Simulation summary

Task: estimate the GGA-PBEsol result for a sheet of ReMoW2S8 (remark: doubtful: the cell and its end members may not have kept one structure).
Answer: energy of mixing from MoWS4 and ReWS4 as such sheets 3.485 meV/atom